When SiCl4 adsorbed on 4H-SiC(0001), with one H on each top Si atom (coverage 1.02 per nm², intact) is calculated with RPBE-D3//r2SCAN+rVV10 (remark: not checked against measurements), the ΔE$_{ads}$ (negative means binding) is -0.31 eV.